Simulation summary

Ba$_2$HgAs$_2$ [Cmc2$_1$, No. 36] | r2SCAN+rVV10 | cell volume per atom 32.2 Å3/atom
K$_2$Ti$_5$Se$_8$ [Pm, No. 6] | r2SCAN meta-GGA | mass density 4.74 g/cm^3 | energy relative to competing phases 69 meV/atom | cohesive energy (E$_{coh}$) 4.37 eV per atom | N(E$_F$) 0.36 per eV per atom
NiFeVO$_4$ [Imma, No. 74] | r2SCAN+U | formation energy from the elements -1.81 eV per atom
TiNb$_2$Fe$_6$Sn$_3$ [Immm, No. 71] | r2SCAN meta-GGA | net magnetic moment μ 0.00 Bohr magnetons per atom